At the HSE06 (relaxed in HSE06) level, H_i defect in amorphous In-Ga-Zn oxide, cation ratio In:Ga:Zn = 2:1:2 (remark: a learned potential made the glass; not checked against measurements; some of its traps are shallow in r2SCAN, and may ionise in a larger cell) shows a site-to-site spread (1σ) in the energy of an OH group next to two trapped electrons, referenced to the hydride, for charge state -1 of 0.35 eV.

At the DD-PBE0 level, H_i defect in amorphous In-Ga-Zn oxide, cation ratio In:Ga:Zn = 4:1:1 (remark: a learned potential made the glass; not checked against measurements; some of its traps are shallow in r2SCAN, and may ionise in a larger cell) shows a site-to-site spread (1σ) in the energy of an OH group next to two trapped electrons, referenced to the hydride, for charge state -1 of 0.44 eV.

At the HSE06 hybrid DFT level, interstitial H in amorphous InGaZnO4 of low density (5.53 g/cm³) (remark: a learned potential made the glass; not checked against measurements; some of its traps are shallow in r2SCAN, and may ionise in a larger cell) shows a site-to-site spread (1σ) in the energy of an OH group next to two trapped electrons, referenced to the hydride, for charge state -1 of 0.32 eV.

According to r2SCAN meta-GGA, interstitial hydrogen in amorphous Ga2O3 (remark: a learned potential made the glass; not checked against measurements; some of its traps are shallow in r2SCAN, and may ionise in a larger cell) has a site-to-site spread (1σ) in the energy of an OH group next to two trapped electrons, referenced to the hydride, for charge state -1 of 0.45 eV.